At the r2SCAN+rVV10 level, the (0001) surface of Pr2RuI2 [P-3m1] (remark: 4f levels left out) shows an ionization energy of 5.19 eV.

At the r2SCAN+rVV10 level, a (103) slab of tetragonal Cd6 S1 Te5 [#113] shows an ionization energy of 5.62 eV.